[ωB97X-D3(BJ)] pre-reactive complex for the protonolysis reaction Sc(NH₂)₂Cl + NH₃ → Sc(NH₂)₃ + HCl in the gas phase, total electron spin 0: interatomic distance R(Sc-Cl) for the bond cleaved during the reaction = 2.36 Å, Sc-Cl MBO (bond broken on reaction) = 0.90, interatomic distance R(H-N) for the bond cleaved during the reaction = 1.02 Å, H-N MBO (bond broken on reaction) = 0.96, Sc–N distance (bond formed in the reaction) = 2.30 Å, Mayer bond order of the Sc–N bond formed in the reaction = 0.35